With LAK on r2SCAN geometries, we obtain for an O atom (bonded to 1 In, 1 Ga and 1 Zn; 2.90 Å from the defect) at an O vacancy holding two H (charge +2; as one H on metal and a hydroxyl; the missing O was bonded to 2 In and 2 Zn; nearest metals In at 2.0 Å, In at 2.2 Å, Zn at 2.2 Å, Zn at 2.3 Å and Ga at 3.4 Å) in InGaZnO4 (amorphous, low density, 5.24 g/cm³) (remark: such values missed their lab check; a learned potential made the glass) a ¹⁷O quadrupolar coupling constant C_Q of 5.16 MHz.